Calculated properties

| Compound | Symmetry | Functional | Mean on site force constant (Cu) [N/m] | Mean on site force constant (Zn) [N/m] | Mean on site force constant (Si) [N/m] | Mean on site force constant (Se) [N/m] | Mean on site force constant (S) [N/m] |
|---|---|---|---|---|---|---|---|
| Cu2ZnSiSe2S2 | C2 | DFT (r2SCAN) | 69 | 93 | 245 | 156 | 169 |